Computed values

## trigonal Ba$_{2}$SnTe$_{3}$ (barium tin telluride) (space group #164)
r²SCAN+rVV10 results
shear modulus μ: 19.6 GPa
tensile modulus: 49.8 GPa
negative ratio of transverse to axial strain: 0.27
ρ: 5.45 g cm⁻³
bulk modulus of elasticity: 36.0 GPa
elastic anisotropy index Aᵁ: 2.5

## rhombohedral Fe$_{3}$SnGe (iron tin germanide) (space group #166)
DFT (r2SCAN) results
optical reflectivity R at 450 nm: 49 %
optical reflectivity R at 550 nm: 57 %
optical reflectivity R at 633 nm: 58 %
optical reflectivity R at 650 nm: 58 %

## NaV3Cl8 (space group R-3m)
r²SCAN+U+rVV10 results
formation enthalpy: -1.65 eV atom⁻¹

## monoclinic Sc-Co-Sn compound Sc$_{8}$Co$_{2}$Sn (space group #12)
DFT (r2SCAN) results
remark: elastically unstable
elastic stiffness constant C$_{44}$: 6.5 GPa
elastic stiffness constant C$_{55}$: 33.4 GPa
elastic stiffness constant C$_{66}$: 8.3 GPa
elastic stiffness constant C$_{15}$: -7.2 GPa
elastic stiffness constant C$_{25}$: 0.3 GPa
elastic stiffness constant C$_{35}$: 7.3 GPa